{"formula": "a Ga vacancy near the interface of pseudomorphic In0.5Ga0.5As on InP(001)", "case": "5.2 Å into the In0.5Ga0.5As from interface 1, at a site bonded to 4 As", "xc": "TASK", "remark": "one site in one model; a metastable level in HSE06; a broken-symmetry spin state; the same calculation in HSE06 missed its lab check", "thermodynamic charge transition level ε(-1/-2) referenced to the In0.5Ga0.5As valence band maximum [eV]": 0.17}
{"formula": "an In vacancy near the interface of Al2O3 on cation-terminated In0.5Ga0.5As(001)", "case": "3.3 Å into the In0.5Ga0.5As from interface 2, the lower cation-terminated (001) face of In0.5Ga0.5As against Al2O3, at a site bonded to 4 As", "xc": "r2SCAN", "remark": "one site in one model; one charge is only metastable; the defect moves or rebonds away from this site; includes a wider rearrangement of the stack; the same calculation in HSE06 missed its lab check", "thermodynamic charge transition level ε(+1/0) referenced to the In0.5Ga0.5As valence band maximum [eV]": 0.23}